Simulation summary

HSE predicts that an O vacancy near the interface of amorphous Al2O3 on amorphous In3GaZn2O8 (0.6 Å into the amorphous In3GaZn2O8 from interface 2) (remark: one site in one model; shallow levels aren't counted; a lower structure may be missing) has a stable defect charge from VBM to CBM of amorphous In<sub>3</sub>GaZn<sub>2</sub>O<sub>8</sub> of 2 e. r²SCAN predicts that Hf_In-H complex near the a-HfO<sub>2</sub>/a-In<sub>3</sub>GaZn<sub>2</sub>O<sub>8</sub> interface (3.1 Å into the amorphous In3GaZn2O8 from interface 1) (remark: one site in one model; shallow levels aren't counted) has a stable defect charge from VBM to CBM of amorphous In<sub>3</sub>GaZn<sub>2</sub>O<sub>8</sub> of 2 e.